crystal, system, functional, remark, result
"InGaZnO4 (amorphous, quench rate = 3 K/ps)", nearest metal to an H on metal at an O vacancy holding one H (charge -1; with two electrons trapped on metals), HSE06 ΔSCF on r2SCAN geometries, "not checked against measurements; a learned potential made the glass; without the cell's charged background, about 0.2 eV higher per unit of positive charge; some sites may ionize in a larger cell; most sites are probably less stable than at charge +1", "mean shift in In 3d core-electron binding energy (ΔCEBE) across 6 sites where the atom is indium, measured from that element's average in the defect-free film -0.12 eV; minimum In 3d core-level shift (CLS) across 6 In sites, referenced to the mean In binding energy in the defect-free film -0.60 eV; In 3d binding energy minus its mean over In atoms in the defect-free film, highest of 6 sites where the atom in question is In 0.23 eV"
a-InGaO (In:Ga = 2:1), "In atom (neighbours O at 2.07, 2.11, 2.30, 2.30 and 2.55 Å; H at 1.76 Å; nearest metal In at 3.03 Å; 1.76 Å from the defect) at an O vacancy holding one H (charge -1; as H on metal; the missing O was bonded to 2 In and 1 Ga; nearest metals In at 1.6 Å, Ga at 1.8 Å, In at 2.2 Å, In at 3.5 Å and In at 3.5 Å)", r2SCAN ΔSCF, "not checked against measurements; a learned potential made the glass; it may ionize in a larger cell; metals trap two of the electrons, and in HSE06 such forms are almost never as stable as charge +1; without the cell's charged background, about 0.2 eV higher per unit of positive charge", ΔBE(In 3d) relative to the In mean in the defect-free film -0.09 eV